When GaScTe₃ (space group R3m) is calculated with the study of doping limits (r2SCAN+rVV10, against HSE06's band edges), the p-type doping limit above the valence-band top is -0.49 eV and the n-type doping limit below the conduction-band bottom is 0.10 eV.
When Hf₂ThO₆ (space group C2/m) is calculated with hybrid DFT (HSE06) (remark: without LO-TO splitting), the highest zone-center phonon is 734 cm-1.